First-principles data

Q: What does r2SCAN+rVV10 on rescaled r2SCAN geometries give for the bound O–vacancy pair, with the vacancy on the N site, in tantalum(III) nitride in P-62m (O next to 5 Ta, including the vacancy's formation, O taken from O2 gas, removed N referred to the pure element) (remark: not checked against measurements)?
A: The energy of solution ΔE_sol (ZPE not included) is -0.61 eV and the ZPE-corrected solution energy (ZPE from r2SCAN) is -0.57 eV.

Q: What does r2SCAN give for the bound O–vacancy pair, with the vacancy on the Rh site, in rhodium aluminide in Pm-3m (O next to 4 Al and 1 Rh, including the vacancy's formation, O taken from O2 gas, removed Rh referred to the pure element) (remark: not checked against measurements)?
A: The energy of solution ΔE_sol (ZPE not included) is -0.10 eV and the ZPE-corrected solution energy is -0.09 eV.

Q: What does rev-vdW-DF2 on r2SCAN+rVV10 geometries give for one Ne atom in phosphosilicate glass (P/Si molar ratio 0.125, simulated as Si32P4O74) (at one cell's lowest site, centred 2.96 Å from the nearest atom of the undisturbed glass, closest contact Ne to O 2.97 Å) (remark: not checked against measurements; the glass is a bond-switching model)?
A: The energy of solution from the gas phase (negative if energetically favourable) is -0.08 eV.

Task: estimate the RPBE on r2SCAN geometries result for a single interstitial Ag atom in a-Ta40W35Si25 (relaxed from the largest voids, mean over sites) (remark: not checked against measurements; a learned potential made the glass; the glass settled further at some sites).
Answer: solution energy relative to bulk Ag 1.92 eV

Task: estimate the r2SCAN+rVV10 on r2SCAN geometries result for an extra Ge atom in amorphous Si3N4 (charge +1, Fermi level at mid-gap, mean over cells' lowest sites) (remark: not checked against measurements; a learned potential made the glass; the guest binds to a flaw of the glass in some cells; charge or spin leaves the guest in some cells).
Answer: solution energy relative to bulk Ge 2.43 eV and incorporation energy relative to an isolated Ge atom -1.63 eV

Task: estimate the PBEsol on r2SCAN geometries result for an extra Ru atom in hydrogenated amorphous silicon carbonitride (SiCN:H) with 39% H (charge +2, Fermi level at mid-gap, mean over cells' lowest sites) (remark: not checked against measurements; the glass is a bond-switching model; the glass settled further in some cells).
Answer: solution energy relative to bulk Ru 4.34 eV and incorporation energy relative to an isolated Ru atom -3.43 eV

Task: estimate the PBEsol on r2SCAN geometries result for Mg interstitial in hydrogenated amorphous silicon (a-Si:H, 10 at.% H) (charge +1, Fermi level at mid-gap, mean over cells' lowest sites) (remark: not checked against measurements; a learned potential made the glass; charge or spin leaves the guest in some cells; the glass settled further in some cells; this method may prefer other sites).
Answer: solution energy relative to bulk Mg 0.19 eV and incorporation energy relative to an isolated Mg atom -1.53 eV

Q: What does r2SCAN give for carbon-site ruthenium (Ru_C) in Ta2AlC (tantalum aluminum carbide) in P63/mmc (remark: not checked against measurements)?
A: The Ru impurity formation energy, referenced to bulk Ru and diamond is 7.20 eV.

Task: estimate the PBEsol on r2SCAN geometries result for an extra W atom in amorphous Cu50Ta50 (relaxed from the largest voids, mean over sites) (remark: not checked against measurements; a learned potential made the glass).
Answer: solution energy relative to bulk W 1.22 eV and saddle-point energy of the lowest-barrier hop relative to bulk W 2.48 eV

Q: What does r2SCAN give for carbon-site silicon (Si_C) in tantalum(IV) carbide in Fm-3m (rich limits set by the pure elements or spontaneous vacancies, ignoring other compounds) (remark: not checked against measurements)?
A: The heat of solution of bulk silicon at the Ta-rich limit is 3.51 eV and the heat of solution of bulk silicon at the C-rich limit is 4.14 eV.

Task: estimate the PBEsol on r2SCAN geometries result for Ta on Al's site in Al3Sc in Pm-3m (rich limits set by the pure elements or spontaneous vacancies, ignoring other compounds) (remark: not checked against measurements).
Answer: heat of solution of bulk tantalum at the Al-rich limit 1.28 eV and heat of solution of bulk tantalum at the Sc-rich limit 0.65 eV

Task: estimate the PBEsol on rescaled r2SCAN geometries result for interstitial Cl in Ni3Al in Pm-3m (most stable site, Cl taken from HCl with release of H2) (remark: not checked against measurements; run without spin, though r2SCAN would give the crystal moments; the small cell strains the interstitial, raising its energy).
Answer: energy of solution ΔE_sol (ZPE not included) 4.50 eV and ZPE-corrected solution energy (ZPE from r2SCAN) 4.52 eV

Q: What does r2SCAN give for Ru on B's site in TiB2 in P6/mmm (rich limits set by the pure elements or spontaneous vacancies, ignoring other compounds) (remark: not checked against measurements; may not be converged with the cell's size)?
A: The heat of solution of bulk ruthenium at the Ti-rich limit is 5.68 eV and the heat of solution of bulk ruthenium at the B-rich limit is 7.36 eV.

Q: What does rev-vdW-DF2 on r2SCAN+rVV10 geometries give for one Ne atom in a-SiO2 (normal density, bond-switching model) (at one cell's lowest site, centred 3.1 Å from the nearest atom of the undisturbed glass, closest contact Ne to O 3.10 Å) (remark: not checked against measurements; the glass is a bond-switching model)?
A: The energy of solution from the gas phase (negative if energetically favourable) is -0.11 eV.

Q: What does DD-PBE0 on r2SCAN geometries give for an extra Rb atom in organosilicate glass (SiCOH) with CH2 as a quarter of its bridges (charge +1, Fermi level at mid-gap, mean over cells' lowest sites) (remark: not checked against measurements; the glass is a bond-switching model)?
A: The incorporation energy relative to an isolated Rb atom is -2.65 eV.

Q: What does r2SCAN give for titanium-site copper (Cu_Ti) in dititanium nitride in P42/mnm (rich limits set by the pure elements or spontaneous vacancies, ignoring other compounds) (remark: not checked against measurements)?
A: The heat of solution of bulk copper at the Ti-rich limit is 3.29 eV and the heat of solution of bulk copper at the N-rich limit is 1.09 eV.

Q: What does RPBE on rescaled r2SCAN geometries give for the bound F–vacancy pair, with the vacancy on the Ti site, in titanium monoaluminide in P4/mmm (F next to 4 Ti, one Al atom moved from its own site to a site of Ti, including the vacancy's formation, F taken from F2 gas, removed Ti referred to the pure element) (remark: not checked against measurements; run without spin, though r2SCAN would give the crystal moments)?
A: The energy of solution ΔE_sol (ZPE not included) is -0.72 eV and the ZPE-corrected solution energy (ZPE from r2SCAN) is -0.70 eV.

Q: What does r2SCAN+rVV10 give for one H2 molecule in amorphous HfO2 network (at one cell's lowest site, centred 2.18 Å from the nearest atom of the undisturbed glass, closest contact H to O 1.97 Å) (remark: not checked against measurements; a learned potential made the glass; for the intact gas, which may also react with the glass)?
A: The energy of solution from the gas phase (negative if energetically favourable) is 0.11 eV and the ZPE term in the dissolution energy is 0.18 eV.

Task: estimate the r2SCAN result for the bound Cl–vacancy pair, with the vacancy on the Ru site, in intermetallic Ru2Al3 in I4/mmm (Cl next to 4 Ru and 5 Al, one Al atom moved from its own site to a site of Ru, including the vacancy's formation, Cl taken from Cl2 gas, removed Ru referred to the pure element) (remark: not checked against measurements).
Answer: energy of solution ΔE_sol (ZPE not included) 3.87 eV and ZPE-corrected solution energy 3.91 eV

Task: estimate the r2SCAN+rVV10 result for one CH4 molecule in SiN:H (amorphous, H content 20 at.%, model Si44N62H26) (at one cell's lowest site, centred 1.91 Å from the nearest atom of the undisturbed glass, closest contact H to H 1.91 Å) (remark: not checked against measurements; the glass is a bond-switching model).
Answer: energy of solution from the gas phase (negative if energetically favourable) 0.49 eV and ZPE term in the dissolution energy 0.12 eV

Task: estimate the PBEsol on r2SCAN geometries result for an extra Ti atom in amorphous W36Si14N50 (relaxed from the largest voids, mean over sites) (remark: not checked against measurements; a learned potential made the glass; the glass settled further at some sites).
Answer: solution energy relative to bulk Ti -2.41 eV

Task: estimate the PBEsol on r2SCAN geometries result for oxygen-site ruthenium (Ru_O) in iridium(IV) oxide in P42/mnm (remark: not checked against measurements).
Answer: heat of solution of ruthenium (references: bulk Ru, O2) 6.80 eV

Q: What does rev-vdW-DF2 on r2SCAN+rVV10 geometries give for one H2 molecule in amorphous GeS2 network (at one cell's lowest site, centred 3.29 Å from the nearest atom of the undisturbed glass, closest contact H to S 3.15 Å) (remark: not checked against measurements; a learned potential made the glass)?
A: The energy of solution from the gas phase (negative if energetically favourable) is -0.13 eV.

Task: estimate the r2SCAN+rVV10 on rescaled r2SCAN geometries result for the bound F–vacancy pair, with the vacancy on the Ni site, in dinickel silicide in Pnma (the lowest of the inequivalent Ni sites, F next to 1 Si, including the vacancy's formation, F taken from HF with release of H2, removed Ni referred to the pure element) (remark: not checked against measurements).
Answer: energy of solution ΔE_sol (ZPE not included) 3.08 eV and ZPE-corrected solution energy (ZPE from r2SCAN) 3.02 eV